Computed values

compound, space group, system, functional, remark, result, expt.
monoclinic Cu4GaIn3O8, No. 10, +2% uniaxial strain along [100], DFT (LDA), doubtful: the gap is so narrow that the bands may be inverted, hole effective mass mh* harmonically averaged over directions 1.452 m0, -
monoclinic In3N8Sc4Y, No. 6, -, DFT (r2SCAN), -, hole effective mass mh* harmonically averaged over directions 0.628 m0, -
hexagonal MoS2Se2W, No. 187, -0.75% uniaxial strain along [1-100], DFT (LDA), -, hole effective mass mh* harmonically averaged over directions 0.722 m0, -
Ga2PAs, Pmn21, "+2% biaxial strain in the (001) plane, other dimensions held", mBJ, -, hole effective mass mh* harmonically averaged over directions 0.235 m0, -
tetragonal Cs2I6PbSn, No. 123, -, DFT (LDA), -, hole effective mass mh* harmonically averaged over directions 0.062 m0, -
monoclinic HfO8Si2Sn, No. 6, +2% biaxial strain in the (001) plane, DFT (r2SCAN), -, hole effective mass mh* harmonically averaged over directions 1.722 m0, -
monoclinic As4CaMgZn4, No. 10, -, mBJ, -, hole effective mass mh* harmonically averaged over directions 0.223 m0, -
hexagonal AlAs6B5, No. 187, -, PBE+D3(BJ), -, hole effective mass mh* harmonically averaged over directions 0.488 m0, -
trigonal AlGaN3Sc, No. 156, -, DFT (r2SCAN), doubtful, hole effective mass mh* harmonically averaged over directions 0.771 m0, -
tetragonal Pb2ZrTiO6 (PZT 50/50), No. 123, -, LAK, doubtful, hole effective mass mh* harmonically averaged over directions 1.706 m0, -
rhombohedral GaMg3O6Sc, No. 160, +1.5% shear strain between [1-100] and [0001], DFT (r2SCAN), -, hole effective mass mh* harmonically averaged over directions 1.299 m0, -
orthorhombic Ga3NP2, No. 36, "+2.4% uniaxial strain along [001], other dimensions held", DFT-PBEsol, -, hole effective mass mh* harmonically averaged over directions 0.301 m0; strain energy Es 6.753 meV/atom; uniaxial stress (tension positive) 5.373 GPa, -
trigonal CdS2SeZn2, No. 156, -2.4% biaxial strain in the (0001) plane, DFT-PBEsol, -, hole effective mass mh* harmonically averaged over directions 0.283 m0; strain energy Es 10.26 meV/atom; mean biaxial stress (tension positive) -3.012 GPa, -
orthorhombic F6NaTlZn2, No. 25, at 2.5 GPa, SCAN, doubtful, hole effective mass mh* harmonically averaged over directions 1.504 m0, -
cubic ordered Ge0.5Sn2.5N4, No. 216, -, DFT-PBEsol, doubtful, hole effective mass mh* harmonically averaged over directions 0.736 m0, -
monoclinic Al3Cd2GaS8, No. 5, -, DFT (r2SCAN), doubtful, hole effective mass mh* harmonically averaged over directions 1.207 m0, -
GaAlSe3, Cm, -, DFT (LDA), -, hole effective mass mh* harmonically averaged over directions 0.707 m0, -
cubic BiK2NbO6, No. 225, -, mBJ, doubtful, hole effective mass mh* harmonically averaged over directions 1.851 m0, -
alpha-zinc phosphide, -, +1.6% biaxial strain in the (001) plane, DFT-PBE, doubtful: the gap is so narrow that the bands may be inverted, hole effective mass mh* harmonically averaged over directions 0.220 m0, -
trigonal Al3AsPSb, No. 156, -, DFT-PBE, -, hole effective mass mh* harmonically averaged over directions 0.256 m0, -
rhombohedral ordered InP0.5As0.5, No. 160, -, r2SCAN+D3(BJ), -, hole effective mass mh* harmonically averaged over directions 0.103 m0; GH 31.60 GPa; isotropic Young's modulus in the Voigt–Reuss–Hill (VRH) scheme 81.60 GPa; stiffness matrix element C11 114.3 GPa; stiffness matrix element C12 43.95 GPa, -
hexagonal PbS2Zn, No. 187, -, rev-vdW-DF2, -, hole effective mass mh* harmonically averaged over directions 1.364 m0, -
rhombohedral Ag2NbO6Ta, No. 146, -2% biaxial strain in the (0001) plane, DFT-PBEsol, -, hole effective mass mh* harmonically averaged over directions 1.417 m0; strain energy Es 7.920 meV/atom; mean biaxial stress (tension positive) -5.220 GPa, -
HfNbNO3, P21, -1.5% biaxial strain in the (001) plane, DFT-PBEsol, -, hole effective mass mh* harmonically averaged over directions 1.553 m0; strain energy Es 7.646 meV/atom; mean biaxial stress (tension positive) -7.269 GPa, -
tetragonal CdGaInSe4, No. 82, -1.5% biaxial strain in the (110) plane, DFT-PBE, -, hole effective mass mh* harmonically averaged over directions 0.276 m0; strain energy Es 2.842 meV/atom; mean biaxial stress (tension positive) -0.997 GPa, -
trigonal CuI (copper(I) iodide), No. 156, -, PBE+D3, -, hole effective mass mh* harmonically averaged over directions 0.699 m0, "CuI (F-43m): hole mass = 1.4 m_e (from emission band temperature shift, exciton-electron collision emission)"
tetragonal AlLa2O6Y, No. 123, -, AM05, doubtful, hole effective mass mh* harmonically averaged over directions 0.683 m0, -
2H-silver aluminate, -, +1.5% biaxial strain in the (0001) plane, DFT-PBEsol, doubtful, hole effective mass mh* harmonically averaged over directions 2.540 m0, -
orthorhombic ordered Cd0.25Mg0.75S, No. 38, -, PW91, -, hole effective mass mh* harmonically averaged over directions 0.804 m0, -
rhombohedral ordered Si0.5Sn0.5, No. 160, -, DFT-PBEsol, -, hole effective mass mh* harmonically averaged over directions 0.094 m0, -
monoclinic ordered Sc0.8In0.2N, No. 12, -, DFT-PBE, -, hole effective mass mh* harmonically averaged over directions 0.509 m0, -
ordered In0.5Ga0.5S, -, "two-dimensional structure, on the lattice of InGaSe2", PBE+SOC, doubtful, hole effective mass mh* harmonically averaged over directions 2.642 m0, -